CCSD(T) at the basis limit predicts that the insertion of Si(OH)(NH2) into H3Si-SiH3 has an insertion barrier ΔE‡ of 112.20 kJ mol⁻¹ and a reaction energy ΔE of -102.71 kJ mol⁻¹.

ωB97M-V (Psi4) predicts that the SiH₂ insertion step at the H₃C–GeH₃ bond has an insertion barrier ΔE‡ of 57.39 kJ mol⁻¹.

CCSD(T) at the basis limit predicts that the insertion of SiH2 into H3Si-SiHCl2 has an insertion barrier ΔE‡ of 5.26 kJ mol⁻¹ and a reaction energy ΔE of -231.16 kJ mol⁻¹.

MP2 (PySCF, basis: jun-cc-pV(Q+d)Z) gives the SiH(SiH₃) insertion step at the H₃Si–PH₂ bond an insertion barrier ΔE‡ of -53.03 kJ mol⁻¹.

ωB97M-V (PySCF) gives the SnHCl insertion step at the H₃Si–PH₂ bond an insertion barrier ΔE‡ of 93.98 kJ mol⁻¹.

ωB97M-V (PySCF) predicts that the AlBr insertion step at the H₃Si–OH bond has an insertion barrier ΔE‡ of 47.05 kJ mol⁻¹.

CCSD(T) at the basis limit predicts that the insertion of AlH into H3Ge-OCH3 has an insertion barrier ΔE‡ of -40.27 kJ mol⁻¹ and a reaction energy ΔE of -256.47 kJ mol⁻¹.

MP2 (Psi4, basis: jun-cc-pV(Q+d)Z) predicts that the insertion of AlF into H3Si-OH has an insertion barrier ΔE‡ of 47.32 kJ mol⁻¹.

CCSD(T) at the basis limit predicts that the Ga(CH₃) insertion step at the H₃C–SiH₃ bond has an insertion barrier ΔE‡ of 139.45 kJ mol⁻¹, a reaction energy ΔE of -58.50 kJ mol⁻¹ and a S–T splitting of the inserting fragment of 222.51 kJ mol⁻¹.

CCSD(T) at the basis limit predicts that the insertion of SnClBr into H3Si-SiH3 has an insertion barrier ΔE‡ of 143.38 kJ mol⁻¹ and a reaction energy ΔE of -28.84 kJ mol⁻¹.

CCSD(T) (Psi4, basis: cc-pV(T+d)Z) gives the insertion of SiH2 into H3Si-PH2 an insertion barrier ΔE‡ of -5.97 kJ mol⁻¹.

CCSD(T) at the basis limit gives the BF insertion step at the H₃Si–SnH₃ bond an insertion barrier ΔE‡ of 100.80 kJ mol⁻¹ and a reaction energy ΔE of -122.42 kJ mol⁻¹.

CCSD(T) at the basis limit predicts that BF insertion into H₃CH₂Si-Cl has an insertion barrier ΔE‡ of 63.82 kJ mol⁻¹ and a reaction energy ΔE of -163.74 kJ mol⁻¹.

CCSD(T) (Psi4, basis: cc-pV(T+d)Z) predicts that SiCl₂ insertion into ClH₂Si-Cl has an insertion barrier ΔE‡ of 52.83 kJ mol⁻¹.

CCSD(T) at the basis limit gives the Al(CH₃) insertion step at the H₃CH₂Si–NH₂ bond an insertion barrier ΔE‡ of 38.86 kJ mol⁻¹ and a reaction energy ΔE of -151.04 kJ mol⁻¹.

ωB97M-V (PySCF) predicts that the insertion of BCl into H3Si-GeH3 has an insertion barrier ΔE‡ of 57.26 kJ mol⁻¹.